Compound & Space group & Theory & Result \\
\hline
AlGa2CaON3 & P3m1 & DFT (r2SCAN) & density 4.65 g/cm³; energy above competing phases 71 meV/atom; cohesive energy 5.03 eV/atom \\
ScMg2KSe2S2 & P-3m1 & DFT (r2SCAN) & density 2.98 g/cm³; cohesive energy 4.13 eV/atom \\
Sc4Ca3O8 & C2/m & DFT (r2SCAN) & density 3.92 g/cm³; energy above competing phases 62 meV/atom; cohesive energy 6.39 eV/atom; states at Fermi level 0.21 per eV per atom \\
Cu3LiK6Si2As6 & R32 & r2SCAN+rVV10 & density 3.50 g/cm³; energy above competing phases 40 meV/atom; cohesive energy 3.11 eV/atom \\
AgIrDy2 & Fm-3m & DFT (r2SCAN) & density 12.22 g/cm³; energy above competing phases 19 meV/atom; states at Fermi level 0.54 per eV per atom \\
Zn4Se5 & C2 & r2SCAN+rVV10 & density 5.24 g/cm³; energy above competing phases 51 meV/atom; cohesive energy 2.93 eV/atom \\
Sr3FeVReO9 & P63mc & DFT (r2SCAN) & density 6.34 g/cm³; energy above competing phases 70 meV/atom; cohesive energy 5.78 eV/atom; states at Fermi level 0.23 per eV per atom \\
Ta4Ge4As3Se & P4mm & DFT (r2SCAN) & density 10.68 g/cm³; cohesive energy 5.26 eV/atom; states at Fermi level 0.234 per eV per atom \\
WCs2O4 & Pnma & DFT (r2SCAN) & density 5.19 g/cm³; energy above competing phases -139 meV/atom; cohesive energy 5.33 eV/atom \\
Ti3ZnBi2Sr2O12 & C2 & DFT (r2SCAN) & density 6.61 g/cm³; energy above competing phases 24 meV/atom; cohesive energy 5.59 eV/atom \\
TlSb & Fm-3m & DFT (r2SCAN) & density 9.03 g/cm³; energy above competing phases 206 meV/atom; cohesive energy 2.14 eV/atom; states at Fermi level 0.62 per eV per atom \\
Au2SiTe3 & Cmc2_1 & r2SCAN+rVV10 & density 7.68 g/cm³; energy above competing phases 117 meV/atom; cohesive energy 3.29 eV/atom \\